Within PBEsol, Mg2NiAu (space group Fm-3m) is found to have a bulk resistivity at room temperature of 6.8 uOhm cm.

WAu3 (space group Pmmm) was studied in PET-OMAD-S (machine-learned potential), where its cell volume per atom equals 16.4 Å^3/atom.

Within PBEsol, Ga2AlB3N2Sb4 (space group Cm) (lattice fixed to that of Ga2AlB3N2As4) (remark: without LO-TO splitting) is found to have a maximum zone-center phonon frequency (no LO-TO splitting) of 1102 cm-1.

GaAs (space group P4_2/mnm) (under biaxial strain of +3.6% in the (001) plane) was studied in Tersoff (force field), where its wavenumber of the lowest-lying optical phonon at the Brillouin zone centre (negative if imaginary) equals 35.54 cm-1.

Na2Ag2Br3I (space group P4/mmm) was studied in PBEsol, where its average high-frequency dielectric constant equals 4.870 and its directionally averaged long-wavelength refractive index equals 2.207.

Within WC, NaLi3H4 (space group Pm-3m) (remark: doubtful: it includes the strain energy of another functional's geometry) is found to have a ΔE_mix vs. Fm-3m LiH and Fm-3m NaH of 57.67 meV/atom.

Within GAM, Ba4BiTe2Br (space group I4/mmm) is found to have a bulk modulus of 22 GPa.

NaCP (space group Cc) was studied in HSE06, where its cell volume per atom equals 24.0 Å^3/atom.

GeSc2Te4 (space group R-3m) (+1.5% biaxial strain in the (0001) plane) was studied in HSE06, where its calculated energy band gap equals 1.33 eV.

Within PBEsol, Be2Cd2SeS3 (space group Pm) is found to have a CBM effective mass of 0.23 m0.

Within r²SCAN, BaIn2P2 (space group R-3m) is found to have a CBM effective mass of 0.08 m0.

Ti3Al5 (space group Pmmm) was studied in HSE06, where its wavenumber of the lowest-lying optical phonon at the Brillouin zone centre (negative if imaginary) equals 192.6 cm-1.

Al2B4N5Sb (space group R3) was studied in LDA, where its direction-averaged hole mass mh (harmonic mean) equals 1.275 m0.

Ba2H3Br (space group P-3m1) was studied in r²SCAN, where its static relative permittivity equals 10.5.

Cs2KAg3C6 (space group C2/m) was studied in r2SCAN+rVV10, where its CBM effective mass equals 0.50 m0.

Within PBEsol, BaSnF6 (space group Fm-3m) (under biaxial strain of +0.8% in the (001) plane) is found to have a calculated energy band gap of 5.77 eV.